DFT results

We ran PET-MAD-S 1.6+D3(BJ) (machine-learned potential) on a neutral Po-on-Br antisite in ScPoBr (Pmmn) (24-atom cell, from the pure elements) and found that its E_f is 2.36 eV.

We ran PBEsol on a neutral Ba vacancy (site 1 of 2) in Ba3Fe2BiO9 (P-3m1) (30-atom cell, from the pure elements) and found that its E_f is 8.01 eV.

We ran r2SCAN on a neutral Zr vacancy (next to 4 Mg and 8 Zr) in MgZr3 (P4/mmm) (36-atom cell, Mg-rich) and found that its E_f is 2.08 eV.

We ran r2SCAN+D3(BJ)-ATM on neutral Zn on the La site (Zn(La)) (site 1 of 2) in LaZnAl (Imm2) (supercell size: 24 atoms, reference: pure elements) and found that its E_f is 2.22 eV.

We ran TM on the neutral Ag self-interstitial (Agᵢ) in AgInS₂ (R3m) (supercell size: 28 atoms, reference: pure elements) (remark: doubtful: it includes the strain energy of another functional's geometry) and found that its E_f is 0.39 eV.

We ran LAK on a neutral vacancy on the Bi sublattice (V(Bi)) in CaBi₂O₆ (P3̄1m) (supercell size: 27 atoms, reference: pure elements) (remark: doubtful: it includes the strain energy of another functional's geometry) and found that its E_f is 7.13 eV.

We ran PBEsol on a neutral lattice vacancy (V(Na)) in bcc Na (supercell size: 32 atoms, reference: pure elements) and found that its E_f is 0.36 eV. Experiment gives Na (bcc, Im-3m) a vacancy formation energy of 0.4 eV (approximate, may include vacancy clusters).

When a neutral O interstitial in BaSrSe2O6 (R-3) (30-atom cell, from the pure elements) is calculated with HSE06, the E_f is -0.87 eV.

When neutral Si on the Co site (Si(Co)) (site 2 of 2) in RuCo₃Si₈ (Fmmm) (supercell size: 24 atoms, reference: pure elements) is calculated with HSE06 (remark: doubtful: it includes the strain energy of another functional's geometry), the E_f is 1.10 eV.

We ran r2SCAN on neutral Au on the La site (Au(La)) in LaAuS₂ (Pmma) (supercell size: 32 atoms, reference: pure elements) and found that its E_f is 7.88 eV.

We ran LDA on a neutral vacancy on the Se sublattice (V(Se)) (site 1 of 3) in ordered MoSe₁.₅Te₀.₅ (P3m1) (supercell size: 24 atoms, reference: pure elements) (remark: doubtful: it includes the strain energy of another functional's geometry) and found that its E_f is 3.53 eV.

We ran optB88-vdW on neutral Al on the Ti site (Al(Ti)) (next to 2 Al and 10 Ti) in Ti₇Al (Fm3̄m) (32-atom cell, Ti-rich growth conditions) (remark: doubtful: it includes the strain energy of another functional's geometry) and found that its E_f is -0.18 eV.

We ran PBEsol on neutral Mg on the Hf site (Mg(Hf)) in Mg₂HfO₄ (I4₁/amd) (supercell size: 28 atoms, reference: pure elements) (remark: doubtful: two programs disagree under PBEsol) and found that its E_f is 7.87 eV.

When a neutral vacancy on the P sublattice (V(P)) (next to 1 Ga and 3 In) in In₂GaP₃ (P2₁) (supercell size: 24 atoms, reference: pure elements) is calculated with PBEsol, the E_f is 2.48 eV.

We ran r2SCAN+D3(BJ)-ATM on a neutral vacancy on the Si sublattice (V(Si)) (site 2 of 2) in NbSi₄C₅ (I4̄m2) (supercell size: 50 atoms, reference: pure elements) (remark: doubtful: it includes the strain energy of another functional's geometry) and found that its E_f is 4.05 eV.

When a neutral Sb vacancy (site 1 of 3) in In4AsSb3 (Pm) (32-atom cell, from the pure elements) is calculated with SOGGA (remark: doubtful: it includes the strain energy of another functional's geometry), the E_f is 2.30 eV.